{"compound": "Nb2TaP3", "space_group": "Immm", "method": "DFT-PBEsol", "density of states within about 0.2 eV of the Fermi level [states/eV per atom]": 0.639}